Simulation summary

When Sr2RuNbO6 (I4/m) is calculated with PBEsol, the unit cell dimension a is 5.578 angstrom, the cell length c is 7.945 angstrom, the crystallographic density D_x is 6.250 g/cc, the nearest-neighbor distance averaged over all atoms is 2.111 angstrom, the shortest Sr–neighbor distance in the first coordination shell is 2.643 angstrom and the maximum distance from Sr to its first-shell neighbors is 2.965 angstrom. When thortveitite-type Mg2As2O7 (C2/m) (+2% biaxial strain in the (001) plane, other dimensions held) is calculated with SevenNet-0 (machine-learned potential), the energy difference ΔE with respect to the unstrained lattice is 6.337 meV per atom and the average in-plane normal stress (+ tensile, − compressive) is 3.953 GPa. When MgAs2O6 (Cmmm) is calculated with MACE-MPA-0 (machine-learned potential), the lowest ω_opt(Γ) (< 0 if imaginary) is 43.17 cm^-1. When PdPtGeSi (Pm) (-1.2% uniaxial strain along [001]) is calculated with r2SCAN, the cell volume per atom is 15.6 Å³/atom.